Relaxed structures from a DFT study of the reaction N-Zr(C5H5)(NH2)(NMe2)* + NH3 → N-Zr(C5H5)(NH2)2* + HNMe2 (co-reactant's ligand exchange; following N-H* + ZrCp(NMe2)3 → N-Zr(C5H5)(NMe2)2* + HNMe2 and then N-Zr(C5H5)(NMe2)2* + NH3 → N-Zr(C5H5)(NH2)(NMe2)* + HNMe2; the grafted Zr is bonded to one NH of the surface) on β-Si3N4(0001) with 6.0 NH2 and 6.0 NH per nm²

They can include metastable forms, forms that only their symmetry keeps from distorting, and reference structures, such as a clean host or a free molecule. Many lattices were held, and may come from another functional. Learned potentials proposed many of the starting structures, and made any amorphous part.

A slab (7 C, 60 H, 72 N, 45 Si and 1 Zr atoms), relaxed in r2SCAN+rVV10 with the first 60 atoms held:
185
Lattice="13.1581 0 0 -6.5791 11.3953 0 0 0 27.5" pbc="T T F"
H 10.907 0.976 6
H 6.859 1.361 6
H 1.971 1.461 6
H 4.328 4.775 6
H 0.28 5.159 6
H 8.55 5.26 6
H -2.251 8.573 6
H 6.859 8.958 6
H 1.971 9.058 6
H 4.546 1.866 6.36
H -0.657 2.727 6.36
H 9.268 3.005 6.359
H -2.033 5.664 6.36
H 5.922 6.525 6.36
H 2.69 6.803 6.359
H 4.546 9.463 6.36
H -0.657 10.323 6.36
H -3.89 10.602 6.359
N 8.772 0 7.197
Si 10.487 0.212 7.197
Si 7.731 1.378 7.197
Si 1.52 2.207 7.197
N -0.203 2.392 7.197
N 4.609 2.426 7.197
N 8.752 2.779 7.197
N 2.193 3.798 7.197
Si 3.908 4.011 7.197
Si 1.152 5.177 7.197
Si 8.099 6.006 7.197
N -1.97 6.225 7.197
N 6.376 6.19 7.197
N 2.173 6.577 7.197
N -4.386 7.597 7.197
Si -2.672 7.809 7.197
Si 7.731 8.975 7.197
Si 1.52 9.804 7.197
N -0.203 9.989 7.197
N 4.609 10.023 7.197
N -4.406 10.375 7.197
N 4.386 0 8.649
N 10.985 1.02 8.649
N 1.97 1.372 8.649
N 6.782 1.406 8.649
Si 5.059 1.591 8.649
Si -1.152 2.42 8.649
Si 9.251 3.586 8.649
N -2.193 3.798 8.649
N 4.406 4.818 8.649
N 0.203 5.205 8.649
N 8.549 5.171 8.649
Si -1.52 5.39 8.649
Si 5.427 6.218 8.649
Si 2.672 7.384 8.649
N 4.386 7.597 8.649
N -2.173 8.617 8.649
N 1.97 8.969 8.649
N 6.782 9.003 8.649
Si 5.059 9.188 8.649
Si -1.152 10.017 8.649
Si -3.908 11.183 8.649
N 8.773 0.001 10.131
Si 10.494 0.203 10.1
Si 7.738 1.391 10.101
Si 1.505 2.21 10.099
N -0.22 2.4 10.094
N 4.613 2.412 10.093
N 8.762 2.792 10.094
N 2.188 3.8 10.137
Si 3.909 3.999 10.101
Si 1.151 5.191 10.127
Si 8.084 6.008 10.099
N -1.952 6.209 10.103
N 6.361 6.194 10.09
N 2.176 6.591 10.095
N -4.381 7.596 10.132
Si -2.659 7.794 10.102
Si 7.74 8.985 10.098
Si 1.506 9.805 10.097
N -0.219 9.99 10.094
N 4.617 10.014 10.091
N -4.397 10.385 10.088
N 10.996 1.012 11.55
N 1.949 1.369 11.545
N 4.415 4.8 11.549
Si 5.408 6.211 11.545
N 1.951 8.973 11.548
N 6.791 9.012 11.547
Si 5.073 9.185 11.549
Si -3.912 11.194 11.546
N 6.792 1.423 11.553
Si 5.071 1.587 11.554
Si -1.161 2.421 11.556
Si 9.248 3.607 11.552
N 0.228 5.233 11.609
N 8.524 5.174 11.552
Si -1.489 5.394 11.575
Si 2.664 7.396 11.556
N 4.382 7.601 11.635
N -2.158 8.593 11.558
Si -1.16 10.005 11.557
N -2.193 11.393 11.646
N -2.193 3.809 11.657
N -0.152 2.441 12.934
N 4.563 2.449 12.939
N 8.757 2.729 12.933
N 6.41 6.235 12.922
N 2.205 6.523 12.95
N -0.151 10.026 12.943
N 4.568 10.055 12.929
N -4.396 10.294 12.911
Si 10.483 0.231 13.006
Si 7.723 1.372 13.012
Si 1.544 2.201 13.01
Si 3.908 4.029 13.017
Si 8.095 6.005 13.009
N -2.029 6.247 12.965
Si -2.695 7.826 13.015
Si 7.717 8.95 13.008
Si 1.549 9.823 12.997
Si 1.151 5.176 13.12
N 8.778 0.015 13.168
N 2.207 3.79 13.183
N 8.764 7.586 13.181
H 4.122 1.819 13.614
H 9.522 2.659 13.605
H -0.476 3.117 13.626
H -2.527 5.617 13.598
H 2.994 6.464 13.598
H 6.067 6.906 13.61
H 4.135 9.426 13.608
H -3.631 10.234 13.586
H -0.467 10.745 13.599
H 1.793 0.319 14.357
N 10.929 1.133 14.413
N 2.074 1.292 14.375
N 6.725 1.295 14.422
N 4.361 4.942 14.409
N 8.629 5.154 14.406
H -0.58 5.713 14.441
H 1.876 8.012 14.439
N -2.282 8.779 14.393
N 6.72 8.892 14.418
N 2.154 8.983 14.375
H 11.916 1.316 14.547
H 6.034 2.026 14.536
H 8.334 4.192 14.509
H 5.342 5.144 14.541
H -1.322 9.072 14.499
H 6.051 9.64 14.547
N 0.282 5.187 14.61
H 10.885 3.771 15.112
H 10.488 0.816 15.268
H 7.233 1.13 15.282
H 1.856 1.726 15.266
H 2.285 3.586 15.255
H 3.894 4.699 15.275
H 8.567 5.656 15.281
H -2.714 8.52 15.268
H 7.218 8.686 15.274
H 2.037 9.471 15.252
H 0.016 7.924 15.646
H 2.517 6.877 15.994
C -2.098 4.048 16.141
H -2.478 6.232 16.132
N 2.012 3.65 16.232
Zr 0.3 4.663 16.749
C -2.216 5.342 16.689
C 0.026 7.997 16.733
H 2.645 3.125 16.822
C 2.283 7.084 17.038
H 0.418 8.981 17.024
H 11.648 2.107 17.079
H -0.997 7.901 17.098
C -1.691 3.17 17.176
N 0.838 6.907 17.279
H 2.603 8.105 17.282
H 2.823 6.372 17.662
C -1.897 5.267 18.067
H 0.712 6.843 18.287
C -1.584 3.925 18.369
N 1.223 4.451 18.673
H 2.217 4.298 18.801
H -1.898 6.088 18.773
H -1.292 3.537 19.333
H 0.787 4.377 19.583

A slab (7 C, 60 H, 72 N, 45 Si and 1 Zr atoms), relaxed in r2SCAN+rVV10 with the first 60 atoms held:
185
Lattice="13.1581 0 0 -6.5791 11.3953 0 0 0 27.5" pbc="T T F"
H 10.907 0.976 6
H 6.859 1.361 6
H 1.971 1.461 6
H 4.328 4.775 6
H 0.28 5.159 6
H 8.55 5.26 6
H -2.251 8.573 6
H 6.859 8.958 6
H 1.971 9.058 6
H 4.546 1.866 6.36
H -0.657 2.727 6.36
H 9.268 3.005 6.359
H -2.033 5.664 6.36
H 5.922 6.525 6.36
H 2.69 6.803 6.359
H 4.546 9.463 6.36
H -0.657 10.323 6.36
H -3.89 10.602 6.359
N 8.772 0 7.197
Si 10.487 0.212 7.197
Si 7.731 1.378 7.197
Si 1.52 2.207 7.197
N -0.203 2.392 7.197
N 4.609 2.426 7.197
N 8.752 2.779 7.197
N 2.193 3.798 7.197
Si 3.908 4.011 7.197
Si 1.152 5.177 7.197
Si 8.099 6.006 7.197
N -1.97 6.225 7.197
N 6.376 6.19 7.197
N 2.173 6.577 7.197
N -4.386 7.597 7.197
Si -2.672 7.809 7.197
Si 7.731 8.975 7.197
Si 1.52 9.804 7.197
N -0.203 9.989 7.197
N 4.609 10.023 7.197
N -4.406 10.375 7.197
N 4.386 0 8.649
N 10.985 1.02 8.649
N 1.97 1.372 8.649
N 6.782 1.406 8.649
Si 5.059 1.591 8.649
Si -1.152 2.42 8.649
Si 9.251 3.586 8.649
N -2.193 3.798 8.649
N 4.406 4.818 8.649
N 0.203 5.205 8.649
N 8.549 5.171 8.649
Si -1.52 5.39 8.649
Si 5.427 6.218 8.649
Si 2.672 7.384 8.649
N 4.386 7.597 8.649
N -2.173 8.617 8.649
N 1.97 8.969 8.649
N 6.782 9.003 8.649
Si 5.059 9.188 8.649
Si -1.152 10.017 8.649
Si -3.908 11.183 8.649
N 8.773 0.001 10.137
Si 10.494 0.2 10.1
Si 7.736 1.391 10.104
Si 1.505 2.209 10.103
N -0.222 2.394 10.096
N 4.616 2.412 10.094
N 8.761 2.792 10.097
N 2.188 3.799 10.125
Si 3.909 3.997 10.099
Si 1.154 5.191 10.112
Si 8.084 6.008 10.1
N -1.965 6.211 10.093
N 6.361 6.187 10.095
N 2.178 6.591 10.092
N -4.386 7.597 10.134
Si -2.664 7.797 10.099
Si 7.739 8.988 10.101
Si 1.506 9.804 10.102
N -0.218 9.992 10.093
N 4.617 10.011 10.092
N -4.4 10.39 10.094
N 4.409 4.793 11.549
N -2.167 8.604 11.549
Si 5.073 9.169 11.543
N 4.383 0.003 11.646
N 10.995 1.003 11.558
N 1.943 1.376 11.558
N 6.795 1.426 11.561
Si 5.07 1.592 11.56
Si -1.161 2.416 11.558
Si 9.248 3.605 11.554
N 0.216 5.237 11.572
N 8.53 5.176 11.559
Si -1.498 5.395 11.557
Si 5.41 6.193 11.554
Si 2.668 7.395 11.554
N 4.388 7.588 11.633
N 1.954 8.973 11.555
N 6.792 9.016 11.553
Si -1.165 10.013 11.551
Si -3.917 11.202 11.555
N -2.194 3.806 11.659
N -0.164 2.434 12.943
N 4.555 2.454 12.94
N 8.762 2.723 12.941
N 6.413 6.205 12.94
N -2.053 6.262 12.929
N 2.193 6.527 12.937
N -0.153 10.036 12.929
N 4.547 10.021 12.923
N -4.41 10.322 12.933
Si 10.481 0.202 13.001
Si 7.724 1.362 13.023
Si 1.538 2.216 13.025
Si 3.883 4.026 13.017
Si 8.104 6.017 13.01
Si -2.7 7.847 13.011
Si 7.711 8.967 13.02
Si 1.538 9.806 13.017
Si 1.142 5.181 13.066
N 8.779 0.003 13.193
N 2.179 3.805 13.156
N 8.759 7.602 13.189
H 4.127 1.831 13.629
H 9.511 2.688 13.628
H -0.476 3.143 13.607
H -2.506 5.631 13.588
H 2.956 6.476 13.614
H 6.053 6.857 13.637
H 4.116 9.388 13.599
H -3.649 10.273 13.613
H -0.486 10.728 13.602
H -0.589 5.909 14.265
N 11.029 1.02 14.442
N 6.724 1.297 14.426
N 2.076 1.387 14.438
N 4.283 4.92 14.423
N 8.642 5.168 14.444
N -2.253 8.785 14.383
N 6.71 8.897 14.427
N 2.085 8.963 14.422
H 1.79 0.418 14.512
H 12.045 1.083 14.471
H 8.253 4.231 14.511
N 0.175 5.258 14.476
H 1.796 7.997 14.516
H -1.277 9.024 14.487
H 6.02 9.627 14.539
H 6.022 2.013 14.555
H 5.243 5.074 14.688
H 11.244 2.851 15.209
H 3.665 4.727 15.206
H 10.692 0.53 15.267
H 7.19 1.057 15.29
H 1.821 1.894 15.285
H 8.394 5.697 15.276
H -2.677 8.54 15.267
H 7.215 8.732 15.289
H 1.99 9.472 15.291
H 10.528 4.31 15.377
N -1.967 3.672 15.827
H -2.518 6.588 16.074
H -0.239 7.985 16.354
Zr 0.129 4.786 16.518
H 3.8 6.271 16.55
H 2.196 6.992 16.562
H 10.72 3.335 16.663
N 2.216 4.912 16.947
C -1.813 6.502 16.891
H -0.373 2.046 16.954
C 2.817 6.232 17.045
C -0.612 7.233 17.038
N 0.332 2.765 17.066
H 4.15 4.097 17.218
H 2.841 2.923 17.267
C 3.109 3.942 17.549
H 1.013 2.417 17.73
C -1.913 5.607 17.983
H 2.979 6.544 18.093
H -2.725 4.918 18.171
C 0.033 6.771 18.206
H 0.97 7.13 18.602
H 3.126 4.007 18.653
C -0.769 5.763 18.788
H -0.541 5.209 19.688

A slab (7 C, 60 H, 72 N, 45 Si and 1 Zr atoms), relaxed in r2SCAN+rVV10 with the first 60 atoms held:
185
Lattice="13.1581 0 0 -6.5791 11.3953 0 0 0 27.5" pbc="T T F"
H 10.907 0.976 6
H 6.859 1.361 6
H 1.971 1.461 6
H 4.328 4.775 6
H 0.28 5.159 6
H 8.55 5.26 6
H -2.251 8.573 6
H 6.859 8.958 6
H 1.971 9.058 6
H 4.546 1.866 6.36
H -0.657 2.727 6.36
H 9.268 3.005 6.359
H -2.033 5.664 6.36
H 5.922 6.525 6.36
H 2.69 6.803 6.359
H 4.546 9.463 6.36
H -0.657 10.323 6.36
H -3.89 10.602 6.359
N 8.772 0 7.197
Si 10.487 0.212 7.197
Si 7.731 1.378 7.197
Si 1.52 2.207 7.197
N -0.203 2.392 7.197
N 4.609 2.426 7.197
N 8.752 2.779 7.197
N 2.193 3.798 7.197
Si 3.908 4.011 7.197
Si 1.152 5.177 7.197
Si 8.099 6.006 7.197
N -1.97 6.225 7.197
N 6.376 6.19 7.197
N 2.173 6.577 7.197
N -4.386 7.597 7.197
Si -2.672 7.809 7.197
Si 7.731 8.975 7.197
Si 1.52 9.804 7.197
N -0.203 9.989 7.197
N 4.609 10.023 7.197
N -4.406 10.375 7.197
N 4.386 0 8.649
N 10.985 1.02 8.649
N 1.97 1.372 8.649
N 6.782 1.406 8.649
Si 5.059 1.591 8.649
Si -1.152 2.42 8.649
Si 9.251 3.586 8.649
N -2.193 3.798 8.649
N 4.406 4.818 8.649
N 0.203 5.205 8.649
N 8.549 5.171 8.649
Si -1.52 5.39 8.649
Si 5.427 6.218 8.649
Si 2.672 7.384 8.649
N 4.386 7.597 8.649
N -2.173 8.617 8.649
N 1.97 8.969 8.649
N 6.782 9.003 8.649
Si 5.059 9.188 8.649
Si -1.152 10.017 8.649
Si -3.908 11.183 8.649
N 8.774 0 10.13
Si 10.495 0.2 10.099
Si 7.742 1.389 10.098
Si 1.505 2.209 10.102
N -0.221 2.392 10.096
N 4.612 2.413 10.089
N 8.762 2.793 10.095
N 2.189 3.799 10.131
Si 3.908 4.001 10.101
Si 1.154 5.192 10.118
Si 8.083 6.006 10.101
N -1.958 6.21 10.098
N 6.36 6.189 10.094
N 2.18 6.591 10.093
N -4.387 7.597 10.132
Si -2.665 7.793 10.099
Si 7.738 8.988 10.103
Si 1.506 9.804 10.101
N -0.219 9.989 10.093
N 4.62 10.013 10.093
N -4.402 10.391 10.095
N 6.795 1.414 11.548
Si 5.075 1.578 11.537
Si -1.169 10.002 11.549
N 10.991 1.004 11.557
N 1.942 1.377 11.561
Si -1.163 2.413 11.556
Si 9.249 3.606 11.554
N 4.414 4.795 11.554
N 0.227 5.233 11.587
N 8.527 5.176 11.557
Si -1.491 5.392 11.564
Si 5.412 6.203 11.553
Si 2.671 7.402 11.551
N 4.39 7.598 11.632
N -2.172 8.596 11.553
N 1.95 8.974 11.554
N 6.795 9.025 11.558
Si 5.075 9.181 11.551
Si -3.92 11.201 11.557
N -2.199 11.391 11.641
N -2.19 3.804 11.653
N -0.158 2.43 12.941
N 4.563 2.447 12.908
N 8.76 2.717 12.93
N -2.039 6.25 12.943
N 6.413 6.218 12.935
N 2.208 6.529 12.931
N -0.166 10.021 12.928
N 4.545 10.039 12.931
N -4.401 10.321 12.947
Si 10.461 0.216 13.004
Si 7.719 1.362 13.011
Si 1.541 2.235 13.02
Si 3.904 4.022 13.021
Si 8.104 6.009 13.018
Si -2.693 7.829 13.015
Si 7.714 8.961 13.025
Si 1.524 9.799 13.018
Si 1.155 5.19 13.087
N 2.202 3.809 13.176
N 8.763 7.598 13.189
N 2.181 11.393 13.181
H 9.506 2.686 13.624
H -0.498 3.118 13.614
H -2.492 5.609 13.597
H 2.939 6.553 13.639
H 6.061 6.877 13.629
H 4.119 9.403 13.607
H -3.61 10.219 13.588
H -0.519 10.676 13.625
H 4.333 1.809 13.66
H -0.554 5.905 14.317
N 10.957 1.083 14.43
N 6.721 1.331 14.429
N 8.654 5.155 14.417
N -2.256 8.763 14.405
N 6.706 8.887 14.423
N 2.061 8.982 14.433
H 1.897 0.398 14.46
H 11.969 1.153 14.479
N 1.921 1.411 14.499
H 8.328 4.203 14.52
N 4.385 4.827 14.455
N 0.226 5.271 14.521
H 6.154 2.153 14.594
H 5.36 5.036 14.613
H 1.708 8.051 14.617
H -1.27 8.921 14.571
H 6.026 9.623 14.557
H 2.72 1.74 15.025
H 10.605 0.63 15.268
H 7.234 1.085 15.267
H 3.898 4.538 15.297
H 8.579 5.664 15.289
H -2.733 8.505 15.258
H 7.175 8.647 15.286
H 2.008 9.541 15.276
H 0.592 2.269 15.693
H 2.98 6.264 15.709
H -2.457 6.434 15.673
H -1.012 2.615 15.817
N -0.113 2.758 16.269
H 3.272 7.84 16.438
H 10.502 3.909 16.464
Zr 0.38 5.132 16.631
C -2.098 6.046 16.613
C 2.918 6.818 16.645
C -2.177 4.702 17.024
H -0.155 2.276 17.163
N 1.574 6.817 17.182
H 2.174 3.029 17.294
N 2.052 4.035 17.265
H 3.658 6.37 17.339
H -1.137 7.815 17.545
C -1.39 6.766 17.596
H 2.815 4.453 17.786
H 1.902 8.735 18.003
C -1.527 4.588 18.279
C 1.56 7.728 18.304
C -1.044 5.865 18.635
H 0.573 7.837 18.751
H -1.425 3.688 18.871
H 2.249 7.403 19.107
H -0.499 6.099 19.538

A slab (7 C, 60 H, 72 N, 45 Si and 1 Zr atoms), relaxed in r2SCAN+rVV10 with the first 60 atoms held:
185
Lattice="13.1581 0 0 -6.5791 11.3953 0 0 0 27.5" pbc="T T F"
H 10.907 0.976 6
H 6.859 1.361 6
H 1.971 1.461 6
H 4.328 4.775 6
H 0.28 5.159 6
H 8.55 5.26 6
H -2.251 8.573 6
H 6.859 8.958 6
H 1.971 9.058 6
H 4.546 1.866 6.36
H -0.657 2.727 6.36
H 9.268 3.005 6.359
H -2.033 5.664 6.36
H 5.922 6.525 6.36
H 2.69 6.803 6.359
H 4.546 9.463 6.36
H -0.657 10.323 6.36
H -3.89 10.602 6.359
N 8.772 0 7.197
Si 10.487 0.212 7.197
Si 7.731 1.378 7.197
Si 1.52 2.207 7.197
N -0.203 2.392 7.197
N 4.609 2.426 7.197
N 8.752 2.779 7.197
N 2.193 3.798 7.197
Si 3.908 4.011 7.197
Si 1.152 5.177 7.197
Si 8.099 6.006 7.197
N -1.97 6.225 7.197
N 6.376 6.19 7.197
N 2.173 6.577 7.197
N -4.386 7.597 7.197
Si -2.672 7.809 7.197
Si 7.731 8.975 7.197
Si 1.52 9.804 7.197
N -0.203 9.989 7.197
N 4.609 10.023 7.197
N -4.406 10.375 7.197
N 4.386 0 8.649
N 10.985 1.02 8.649
N 1.97 1.372 8.649
N 6.782 1.406 8.649
Si 5.059 1.591 8.649
Si -1.152 2.42 8.649
Si 9.251 3.586 8.649
N -2.193 3.798 8.649
N 4.406 4.818 8.649
N 0.203 5.205 8.649
N 8.549 5.171 8.649
Si -1.52 5.39 8.649
Si 5.427 6.218 8.649
Si 2.672 7.384 8.649
N 4.386 7.597 8.649
N -2.173 8.617 8.649
N 1.97 8.969 8.649
N 6.782 9.003 8.649
Si 5.059 9.188 8.649
Si -1.152 10.017 8.649
Si -3.908 11.183 8.649
N 8.776 0 10.131
Si 10.496 0.203 10.104
Si 7.741 1.387 10.099
Si 1.504 2.211 10.096
N -0.222 2.391 10.099
N 4.616 2.416 10.097
N 8.76 2.791 10.094
N 2.188 3.798 10.119
Si 3.905 4.002 10.096
Si 1.151 5.187 10.12
Si 8.083 6.007 10.1
N -1.955 6.21 10.097
N 6.36 6.192 10.091
N 2.177 6.59 10.097
N -4.384 7.596 10.131
Si -2.663 7.793 10.1
Si 7.74 8.987 10.1
Si 1.508 9.806 10.102
N -0.218 9.99 10.094
N 4.62 10.014 10.094
N -4.398 10.389 10.092
N 1.955 1.382 11.545
Si 5.08 1.588 11.549
N 4.393 4.814 11.538
Si 5.407 6.21 11.546
N 10.991 1.003 11.563
N 6.799 1.402 11.554
Si -1.162 2.412 11.564
Si 9.247 3.604 11.552
N 0.226 5.212 11.591
N 8.525 5.172 11.553
Si -1.489 5.388 11.561
Si 2.669 7.4 11.55
N 4.386 7.606 11.638
N -2.167 8.599 11.55
N 1.958 8.979 11.558
N 6.794 9.017 11.551
Si 5.077 9.188 11.551
Si -1.167 10.006 11.55
Si -3.917 11.201 11.552
N 4.384 0.003 11.653
N -2.192 3.802 11.654
N 4.601 2.487 12.921
N 8.753 2.72 12.931
N 6.415 6.233 12.921
N -2.033 6.252 12.935
N 2.181 6.526 12.927
N -0.159 10.018 12.932
N 4.568 10.053 12.939
N -4.403 10.306 12.922
Si 10.483 0.23 13.03
Si 7.731 1.357 13.012
Si 1.538 2.22 13.007
N -0.158 2.415 12.952
Si 3.892 4.04 13.011
Si 8.103 6.004 13.013
Si -2.693 7.831 13.011
Si 7.719 8.953 13.014
Si 1.532 9.805 13.017
Si 1.141 5.174 13.104
N 2.198 3.801 13.153
N 8.765 7.59 13.183
N 2.196 11.387 13.187
H 9.513 2.672 13.612
H -2.492 5.6 13.574
H 6.077 6.9 13.615
H 4.204 9.41 13.64
H -3.651 10.254 13.611
H -0.521 10.668 13.628
H -0.507 3.054 13.666
H 4.6 1.919 13.758
H 2.621 6.892 13.761
H 1.421 0.431 14.441
N 10.893 1.13 14.441
N 6.746 1.324 14.448
N 8.634 5.148 14.409
H -0.507 5.928 14.377
N -2.261 8.766 14.4
N 6.722 8.891 14.427
N 1.887 1.335 14.462
H 8.352 4.184 14.508
N 4.464 4.732 14.49
H 5.469 4.886 14.466
H -1.275 8.945 14.537
N 2.025 8.958 14.453
H 2.866 1.128 14.628
H 11.847 1.392 14.646
N 0.261 5.28 14.572
H 6.083 9.658 14.585
H 6.312 2.197 14.724
H 1.459 8.161 14.725
H 4.053 5.619 14.761
H 7.235 0.931 15.243
H 10.39 0.885 15.283
H 8.599 5.646 15.289
H -2.691 8.451 15.261
H 7.22 8.649 15.275
H 2.157 9.562 15.255
H -2.409 6.215 15.392
H 1.968 2.787 15.69
H 2.972 4.079 15.775
H 2.637 6.659 16.132
N 2.164 3.644 16.225
C -2.09 6.043 16.404
Zr 0.216 4.872 16.687
H 10.279 4.007 16.8
H 0.383 2.081 16.898
H -0.928 7.888 16.895
N -0.195 2.867 17.171
H 2.459 3.37 17.158
C -2.342 4.878 17.152
C 2.837 6.477 17.196
C -1.315 6.922 17.196
H 3.769 5.877 17.261
H -1.021 2.509 17.631
H 3.069 7.461 17.645
N 1.709 5.849 17.828
C -1.732 5.044 18.424
C -1.12 6.31 18.452
H -1.731 4.323 19.23
C 1.958 5.621 19.226
H -0.548 6.722 19.27
H 2.863 5.004 19.396
H 1.122 5.095 19.697
H 2.118 6.562 19.786

A slab (7 C, 60 H, 72 N, 45 Si and 1 Zr atoms), relaxed in r2SCAN+rVV10 with the first 60 atoms held:
185
Lattice="13.1581 0 0 -6.5791 11.3953 0 0 0 27.5" pbc="T T F"
H 10.907 0.976 6
H 6.859 1.361 6
H 1.971 1.461 6
H 4.328 4.775 6
H 0.28 5.159 6
H 8.55 5.26 6
H -2.251 8.573 6
H 6.859 8.958 6
H 1.971 9.058 6
H 4.546 1.866 6.36
H -0.657 2.727 6.36
H 9.268 3.005 6.359
H -2.033 5.664 6.36
H 5.922 6.525 6.36
H 2.69 6.803 6.359
H 4.546 9.463 6.36
H -0.657 10.323 6.36
H -3.89 10.602 6.359
N 8.772 0 7.197
Si 10.487 0.212 7.197
Si 7.731 1.378 7.197
Si 1.52 2.207 7.197
N -0.203 2.392 7.197
N 4.609 2.426 7.197
N 8.752 2.779 7.197
N 2.193 3.798 7.197
Si 3.908 4.011 7.197
Si 1.152 5.177 7.197
Si 8.099 6.006 7.197
N -1.97 6.225 7.197
N 6.376 6.19 7.197
N 2.173 6.577 7.197
N -4.386 7.597 7.197
Si -2.672 7.809 7.197
Si 7.731 8.975 7.197
Si 1.52 9.804 7.197
N -0.203 9.989 7.197
N 4.609 10.023 7.197
N -4.406 10.375 7.197
N 4.386 0 8.649
N 10.985 1.02 8.649
N 1.97 1.372 8.649
N 6.782 1.406 8.649
Si 5.059 1.591 8.649
Si -1.152 2.42 8.649
Si 9.251 3.586 8.649
N -2.193 3.798 8.649
N 4.406 4.818 8.649
N 0.203 5.205 8.649
N 8.549 5.171 8.649
Si -1.52 5.39 8.649
Si 5.427 6.218 8.649
Si 2.672 7.384 8.649
N 4.386 7.597 8.649
N -2.173 8.617 8.649
N 1.97 8.969 8.649
N 6.782 9.003 8.649
Si 5.059 9.188 8.649
Si -1.152 10.017 8.649
Si -3.908 11.183 8.649
Si 10.495 0.199 10.102
Si 7.74 1.387 10.098
Si 1.506 2.209 10.103
N -0.219 2.391 10.092
N 4.617 2.411 10.097
N 8.759 2.791 10.091
N 2.191 3.799 10.126
Si 3.911 3.998 10.103
Si 1.158 5.19 10.108
Si 8.082 6.007 10.101
N -1.959 6.213 10.094
N 6.359 6.189 10.096
N 2.181 6.591 10.092
N -4.385 7.597 10.134
Si -2.664 7.796 10.101
Si 7.739 8.988 10.102
Si 1.506 9.803 10.102
N -0.22 9.989 10.096
N 4.619 10.01 10.095
N -4.398 10.39 10.095
N 2.194 11.393 10.132
Si -1.165 2.411 11.549
Si 9.252 3.607 11.544
N 10.99 1.002 11.555
N 1.948 1.381 11.558
N 6.799 1.414 11.557
Si 5.077 1.585 11.555
N -2.191 3.803 11.634
N 4.412 4.791 11.557
N 0.223 5.228 11.567
N 8.526 5.173 11.555
Si -1.493 5.385 11.553
Si 5.41 6.198 11.557
Si 2.67 7.395 11.554
N 4.388 7.596 11.642
N -2.164 8.596 11.559
N 1.95 8.971 11.557
N 6.795 9.013 11.555
Si 5.076 9.18 11.554
Si -1.165 10.007 11.555
Si -3.918 11.205 11.556
N 4.384 0 11.655
N -0.169 2.428 12.928
N 4.586 2.454 12.943
N 8.779 2.726 12.926
N -2.045 6.237 12.933
N 6.413 6.211 12.939
N 2.199 6.514 12.932
N -0.156 10.027 12.938
N 4.565 10.046 12.937
N -4.398 10.302 12.924
Si 10.488 0.226 13.021
Si 7.748 1.37 13.002
Si 1.522 2.211 13.035
Si 3.899 4.022 13.031
Si 8.103 6.001 13.017
Si -2.695 7.817 13.011
Si 7.718 8.952 13.018
Si 1.541 9.807 13.018
Si 1.154 5.162 13.052
N 8.778 -0.001 13.183
N 2.199 3.788 13.175
N 8.764 7.589 13.187
H 9.548 2.662 13.596
H -0.531 3.053 13.646
H -2.507 5.598 13.583
H 2.959 6.473 13.612
H 6.062 6.871 13.633
H 4.151 9.413 13.622
H -3.672 10.301 13.637
H -0.504 10.688 13.63
H 4.343 1.828 13.706
H -0.583 5.863 14.287
H 1.48 0.386 14.409
N 10.907 1.129 14.432
N 4.316 4.896 14.441
N 8.659 5.163 14.428
N -2.216 8.692 14.437
N 6.724 8.896 14.431
N 2.084 8.96 14.42
N 1.804 1.346 14.49
N 6.791 1.387 14.46
H 8.373 4.194 14.507
N 0.199 5.229 14.469
H 1.788 7.996 14.514
H -1.214 8.839 14.508
H 11.872 1.372 14.614
H 6.23 2.227 14.567
H 6.055 9.645 14.557
H 5.274 5.111 14.666
H 2.719 1.294 14.941
H 3.713 4.749 15.246
H 10.445 0.824 15.279
H 7.396 1.282 15.269
H 8.475 5.665 15.289
H -2.562 8.246 15.281
H 7.23 8.707 15.286
H 2.009 9.469 15.291
H 5.236 0.473 15.526
H -2.441 10.664 15.556
N 4.297 0.233 15.846
H -2.441 5.97 15.889
H 0.696 2.085 15.987
Zr 0.417 4.674 16.466
H 3.895 6.473 16.62
H 2.228 7.044 16.561
N 0.187 2.665 16.673
H -0.523 7.679 16.73
C -1.832 5.869 16.777
H 4.292 0.256 16.86
N 2.415 4.99 16.988
C 2.901 6.353 17.082
C -0.814 6.754 17.214
H -0.384 2.082 17.269
H 4.302 4.097 17.356
H 2.889 3.056 17.643
H 10.643 3.912 17.578
C 3.264 4.078 17.732
C -1.866 4.773 17.666
H 2.983 6.691 18.13
C -0.225 6.203 18.379
C -0.872 4.975 18.653
H 3.31 4.34 18.803
H 0.585 6.635 18.95
H -0.633 4.301 19.464
